Computed values

crystal & symmetry & case & functional & remark & result \\
\hline
reaction of adsorbed Rh(acac)2 with adsorbed O to Rh(acac)* + CH$_{3}$C(O)$_{2}$CHC(CH$_{3}$)O* on Rh(100) & - & acac: acetylacetonate & optB88-vdW//rev-vdW-DF2 & the same calculation in rev-vdW-DF2 missed its lab check; the barrier may be too low, as DFT didn't follow the whole path; DFT didn't follow the whole path & activation barrier from reactants adsorbed at infinite separation 1.79 eV \\
amorphous gallium zinc oxide with an atomic Ga:Zn ratio of 5:1 & - & Ga atom (with a share of the trapped electrons; neighbours O at 1.86, 1.93 and 1.93 Å; nearest metal Ga at 2.46 Å; 1.7 Å from the defect) at an O vacancy with one H 2.1 Å away (charge -1; as H on metal; the missing O was bonded to 3 Ga; the metals nearest to the vacant site are Ga at 1.5 Å, Ga at 1.7 Å, Ga at 2.5 Å, Ga at 3.5 Å and Zn at 3.5 Å) & LAK ΔSCF on r2SCAN geometries & not checked against measurements; a learned potential made the glass; metals trap two of the electrons; without the cell's charged background, about 0.2 eV higher per unit of positive charge & Ga 2p BE shift vs. mean Ga BE of the defect-free film -0.72 eV \\
porous organosilicate glass (SiCOH) with two methyl groups to three Si (modelled as Si27C18O45H54) & - & one NO molecule, at one cell's lowest site, centred 2.9 Å from the nearest atom of the undisturbed glass, closest contact O to H 2.90 Å & r2SCAN+rVV10 & not checked against measurements; the glass is a bond-switching model; the search can miss sites where the gas takes an electron or reacts & gas insertion energy E$_{ins}$ (w.r.t. the free gas, negative for binding) -0.23 eV; ZPE term in the dissolution energy 0.02 eV \\
cubic Sc$_{2}$O$_{3}$ & Ia-3 & Co$_\text{i}$ center & DD-RSH-CAM & a lower state may be missing; a charge may not be stable; the carriers may be the host's own; this method missed its lab check & maximum stable charge state, q$_{max}$ 5 e \\
GaP & F-43m & Ga PKA, 13.1 eV transferred to an atom coordinated to 4 P, single event, 144 atoms per cell, 0 K, initial momentum along [0.27 -0.77 1], 48° off the direction to a bonded atom, Ga lying 3.8 Å downrange at a lateral offset of 0.9 Å & r2SCAN molecular dynamics & - & time to peak potential energy 148.0 fs; distance of the primary knock-on atom (PKA) from its initial position when the potential energy is highest 3.68 Å; minimum Ga–Ga pair separation r$_{min}$ attained in the simulation box 2.13 Å; Ga–P distance of closest approach in the simulation cell 1.98 Å; minimum P–P pair separation r$_{min}$ attained in the simulation box 3.04 Å \\
wurtzite ZnO & - & Vac$_\text{O}$-Mg$_\text{Zn}$ pair, total magnetization (μB): 1 for q = +1, 0 for q = 0 & DD-r2SCAN & one charge is never the lowest (negative U); the pair isn't bound at some charges; such values missed their lab check & vertical emission energy for recombination of a conduction band electron with the defect in charge state +1 0.12 eV; E$_{abs}$ for electron photoemission to the conduction band from q = 0 (vertical) 2.49 eV; E$_{em}$ for hole capture at q = 0 (vertical, if radiative) 0.86 eV; vertical optical ionization energy, hole to the valence band, initial charge state +1 3.23 eV \\
corundum-type Ga$_{2}$O$_{3}$ & - & Fe$_\text{Ga}$ center, charge state +2, 3 unpaired electrons, free-carrier scattering neglected, defect concentration 1 × 10²⁰ cm⁻³, T = 300 K, RTA & r2SCAN + T-matrix and Boltzmann transport & this method missed its lab check on dopants that give free carriers; the defect's scattering is probably a little low; leaves out scattering by the defect's spin or reorientation & frequency below which phonons carry 50% of the heat 2.5 THz; phonon mean free path at 50% cumulative thermal conductivity 67 nm \\
hexagonal GaN & - & F$_\text{i}$-B$_\text{Ga}$ pair, charge 0, spin 1/2, about Cs symmetry, nucleus: F with 1 B at 1.38 Å, part of the defect, 2.0 Å from the atom with the most spin & HSE & in a test radical the isotropic part was over 25% off the all-electron value & a$_{iso}$(¹⁹F) 990 MHz; anisotropic hf coupling A$_{aniso}$ of ¹⁹F (A∥ = A$_{iso}$ + 2A_aniso) 103 MHz \\
rutile GeO$_{2}$ & - & Vac$_\text{O}$-Si$_\text{Ge}$ pair, spin-1/2 center with charge +1 and roughly C_2v symmetry & HSE & this charge is never the stable one & N↑ − N↓ summed over all Ge atoms 0.53 electrons; N↑ − N↓ summed over all O atoms 0.45 electrons; N↑ − N↓ summed over all Si atoms 0.03 electrons \\
SiH$_{3}$Cl* dissociation into SiH$_{3}$* and Cl* on Si-terminated CoSi$_{2}$(111) with 5.4 preadsorbed Co atoms per nm² & - & lateral cell area: 1.12 nm² & harmonic transition-state theory on optB88-vdW//rev-vdW-DF2 & the same calculation in rev-vdW-DF2 missed its lab check on clean surfaces' barriers; an adsorbed state may be short-lived; it may split as it lands; the barrier may be too low, as DFT didn't follow the whole path & log10 of the forward rate constant in s⁻¹ at 200 °C 6.5; log10 of the forward rate constant in s⁻¹ at 300 °C 7.5; log10 of the forward rate constant in s⁻¹ at 400 °C 8.2 \\
additional lanthanum atom in the amorphous WO$_{3}$ matrix & - & q = +3, mean over supercells & r²SCAN & a learned potential made the glass & Bader atomic charge of La at the TS of the hop 2.33 e; total spin moment at the transition state (TS) of the hop 0.0 μB; first-neighbor distance of La at the saddle point for migration 2.21 Å; deformation energy of the glass at the diffusion transition state 2.17 eV \\
reaction Al(C2H5)2(Cp)* → Al(C2H5)(Cp)* + C2H5* on Al-terminated NiAl(100) & - & - & optB88-vdW//rev-vdW-DF2 & the same calculation in rev-vdW-DF2 missed its lab check; an adsorbate's ring lies on the surface, and has nearly left its metal & reaction barrier measured from the adsorbed reactant 0.42 eV \\
the reactant complex of the gas-phase reaction WCl5 + Si(NH2)(OSiH3)3 → W(NHSi(OSiH3)3)Cl4 + HCl & - & doublet; second reactant: a molecular model of an amino group on oxide; surface modeled: silicon oxynitride & PBE0-D3(BJ)//ωB97X-D3(BJ) & not checked against measurements; strong spin-orbit coupling is left out & enthalpy minus the summed enthalpies of the isolated reactants, all at 298 K -116.1 kJ/mol \\
2H-AlN & - & Si$_\text{Al}$-S$_\text{N}$ pair, lowest-energy configuration for each charge state & r²SCAN & the pair may not be bound; not checked against measurements & relaxation volume for q = +2, E$_{F}$ at the VBM 10.1 Å³; relaxation volume of the defect with charge +2, electron chemical potential at the CBM 23.6 Å³; slope of defect formation energy vs. (001) biaxial tensile strain, charge state +2, Fermi level at VBM -10 meV/%; dE_f/dε for uniaxial stress ∥ [100] (ε > 0 in tension, q = +2, E$_{F}$ = E$_{VBM}$, min. over orientations) -10 meV/%; max. dE_f/dε over orientations (uniaxial stress ∥ [100], tensile ε > 0, q = +2, E$_{F}$ = E$_{VBM}$) 10 meV/% \\
otherwise H-covered 3C-SiC(001)-2×1 & - & reaction NH2* → NH* + H* (decomposition of an adsorbed fragment; the group's H moves to a surface Si atom that is bonded to its site) at the two atoms of one dimer (Si-NH2 and bare Si), 1.52 nm² cell & RPBE//r2SCAN+rVV10 & r2SCAN+rVV10 missed its lab check on barriers; the reference surface relaxed to a lower form & forward activation energy 2.35 eV \\
ordered Ga$_{0.5}$Al$_{0.5}$Sb & P-4m2 & Sn$_\text{Ga}$ center, ordered phase of the alloy, optimal growth conditions for incorporation, chemical potentials of -0.01 eV (Sn) and -0.41 eV (Ga) relative to their elemental references & r2SCAN+rVV10 with HSE06 band edges + a hydrogenic model with r2SCAN's band mass & not converged with the cell's size; not checked against measurements & ΔE$_{f}$(q = 0) with the Fermi energy at the VBM 0.80 eV \\
splitting of the germanium model compound GeH$_{2}$(GeH$_{3}$)-GeH$_{3}$ at the Ge-Ge bond by the HF$_{2}$⁻ anion in water & - & 6 additional explicit water molecules, 1 M etchant, direct pathway without adduct formation & ωB97M-V/SMD//B3LYP-D4 & this method missed its lab check; no saddle was found, so a constrained structure stands in for it & electronic energy of the first transition state relative to the separated reactants (Ge-F forms, Ge-Ge breaks and 2 H transfers) 103.6 kJ/mol \\
amorphous indium zinc oxide with an atomic In:Zn ratio of 5:1 & - & In atom (bonded to 4 O and 1 H; to 5 O without the defect; 2.17 Å from the defect) at interstitial H (charge -1; as H on metal; nearest metals Zn at 1.7 Å, In at 2.2 Å, In at 2.4 Å, Zn at 3.1 Å and In at 3.1 Å) & HSE06 on r2SCAN geometries & such values missed their lab check, which had only other elements; a learned potential made the glass; usually not the lowest form at this charge; includes a lasting rearrangement of the glass & quadrupole coupling constant C_Q of ¹¹⁵In 201 MHz \\
a P vacancy near the interface of pseudomorphic In0.5Ga0.5As on InP(001) & - & 2.3 Å into the InP from interface 1 & TASK & one site in one model; the same calculation in HSE06 missed its lab check & (+1/-1) charge transition level above the VBM of In$_{0.5}$Ga$_{0.5}$As 0.46 eV \\
amorphous In-Ga-Zn-O (In:Ga:Zn = 1:4:1) & - & O atom (bonded to 2 Ga and 1 Zn at 1.81 to 2.01 Å), quenched sample no. 3, free of defects & LAK on r2SCAN geometries & such values missed their lab check; a learned potential made the glass & oxygen-17 quadrupolar coupling C_Q 4.63 MHz \\
CuInP2S6-type monolayer of CuBiP2S6 in its polar form & - & the polar form is taken with its dipole pointing up, in an applied vertical field D/ε0, positive upward, atoms held fixed, steps are vacuum above minus below, without the applied field's own drop & GGA-PBEsol & not checked against measurements & electrostatic potential step at D/ε$_{0}$ = 2 V/nm 1327.3 mV \\
distorted cubic TaN(100) without adsorbates & - & C atom (bonded to O and W, and to 2 Ta of the surface; one of 2 alike) of intact adsorbed W(CO)6, θ = 0.65 nm⁻² & r2SCAN+rVV10 & the thin slab distorts; the surface is metastable, as it has a lower form; a lower magnetic state wasn't used & bond length d(C-O) 1.28 Å; bond length d(C-W) 2.27 Å; length of the shortest bond from carbon to surface tantalum 2.05 Å; maximum bond length r$_{max}$(C–Ta_surf) 2.47 Å; vertical distance above the highest heavy atom of the adsorbate-free surface 1.3 Å \\
amorphous In-Ga-Zn-O (In:Ga:Zn = 3:1:1) & - & O atom (neighbours Ga at 1.98 Å (which has 4 O), In at 2.05 Å (4 O), In at 2.06 Å (5 O), Zn at 2.11 Å (4 O); 1.87 Å from the defect) at an O vacancy (charge +2; the missing O was bonded to 3 In and 1 Zn; nearest metals Zn at 2.1 Å, In at 2.3 Å, In at 2.4 Å, In at 2.6 Å and Ga at 3.8 Å) & LAK on r2SCAN geometries & such values missed their lab check; a learned potential made the glass & oxygen-17 quadrupolar coupling C_Q -2.01 MHz; asymmetry parameter of the nuclear quadrupole interaction 0.46 \\
reaction Zr(CH2)(CH3)Cp2* → Zr(CH3)Cp2* + CH2* on Al-terminated D023-ZrAl3(110) & - & - & harmonic transition-state theory on RPBE//rev-vdW-DF2 & the barrier may be too low, as DFT didn't follow the whole path & log10 of the forward rate constant in s⁻¹ at 200 °C 4.8; log10 of the forward rate constant in s⁻¹ at 300 °C 6.3; log10 of the forward rate constant in s⁻¹ at 400 °C 7.3; log10(k$_{rev}$/s⁻¹) at 300 °C, per site at unit coverages 5.5 \\